Calculated properties

charge-compensated Al-doped tetragonal Hf0.25Zr0.75O2 (P42/nmc) with Al on 12.5% of cation sites and vacancies on 3.12% of O sites (zero external stress, random alloy modelled by one Zr21Hf7Al4O62 SQS) was studied in HSE06 on r2SCAN+rVV10 geometries (remark: the same calculation in r2SCAN+rVV10 missed its lab check; a more distorted form of the stress-free polar phase is lower; the tetragonal cell is distorted, and is tetragonal only on average), where its energy referenced to the polar Pca21 structure equals -57.0 meV per formula unit.
Within ωB97M-V//r2SCAN+rVV10, a freestanding MoSe2 monolayer with adsorbed CF2 (intact molecule, surface coverage 0.66 nm^-2) (remark: not checked against measurements) is found to have an adsorption energy E_ads (negative = exothermic) of -0.15 eV.